First-principles data

HgPbF6 (R-3) was studied in r2SCAN+rVV10, where its electron effective mass equals 0.51 m_0.
Within r2SCAN+rVV10, AlAsO4 (Cmmm) is found to have an electron effective mass of 0.34 m_0.
Within r2SCAN+rVV10, Sn2CsO2F5 (Cmmm) is found to have an electron effective mass of 0.55 m_0.
TlSbF8 (P-1) was studied in r2SCAN, where its electron effective mass equals 0.80 m_0.
Within r2SCAN+rVV10, InLiF4 (Pbcn) is found to have an electron effective mass of 0.58 m_0.
Within r2SCAN+D4, CdCl2 (I4_1/amd) is found to have an electron effective mass of 0.42 m_0.
Within r2SCAN+D4, CdBr2 (R-3m) is found to have an electron effective mass of 0.31 m_0.
Within r2SCAN, W2ThO8 (I-4) is found to have an electron effective mass of 2.31 m_0.
Within r2SCAN+rVV10, TiGeSi2O8 (P-4m2) is found to have an electron effective mass of 3.31 m_0.
AlGa7Be3I16 (P1) was studied in r2SCAN+rVV10, where its electron effective mass equals 0.63 m_0.